Calculated properties

Fr2NiP2 [Cmcm] was studied in r2SCAN+rVV10, where its electron DOS effective mass equals 1.6 m_0, its effective DOS Nc (T = 300 K) equals 5.2e+19 per cm³, its energy separation to the next conduction band equals 0.39 eV, its effective mass of a hole (m*h) equals 2.6 m_0, its density-of-states mass md* for holes equals 5.6 m_0 and its effective density of states for holes at T = 300 K equals 3.3e+20 per cm³.
La2Mg3Ni2Al [Cm, #8] was studied in DFT (r2SCAN), where its interband part of Im ε(ω) at a photon energy of 3 eV equals 11 and its interband part of Im ε(ω) at a photon energy of 5 eV equals 5.0.